DFT results

Task: estimate the HSE06 hybrid DFT result for P_i in zinc-blende Si0.5Ge0.5 (F-43m) (alloy with ordered site occupancies, in the most stable geometry found along its diffusion pathway) (remark: a rival form or path lies close; not checked against measurements).
Answer: defect relaxation volume in charge state -1 at EF = E_VBM 18.7 Å³ and Ω_rel for q = -1 with EF at the conduction-band minimum 21.5 Å³

Q: What does HSE06 hybrid DFT give for a Li_i-V_Hf pair in monoclinic HfO2 (charge-state-specific ground-state geometry) (remark: not checked against measurements)?
A: The defect relaxation volume in charge state -1 at EF = E_VBM is 1.2 Å³, the Ω_rel for q = -1 with EF at the conduction-band minimum is 1.1 Å³, the change in formation energy per unit tensile biaxial strain in the (001) plane for charge state -1 with the Fermi level at the valence band maximum is -31 meV/% and the rate of change of formation energy with axial tensile strain, stress applied along [100] only, charge -1, electron chemical potential at the valence band maximum is -84 meV/%.